compound & symmetry & case & method & remark & γ$_{surf}$ [J m-2] \\
\hline
Pb$_{2}$Sn$_{2}$SeTe$_{3}$ & C2/m & (100) slab, 21.8 Å film & optB86b-vdW & doubtful: it includes the strain energy of another functional's geometry & 0.58 \\
WCoGe & P-62m & (10-10) surface, 20.7 Å film & DFT (r2SCAN) & - & 2.32 \\
ZnSnAsSb & Cc & (010) slab, 8.6 Å film & DFT-LDA & doubtful: it includes the strain energy of another functional's geometry & 0.69 \\
Sc$_{2}$Ag$_{3}$ & I4/mmm & (110) slab, 4.9 Å film & DFT (PBEsol) & - & 1.23 \\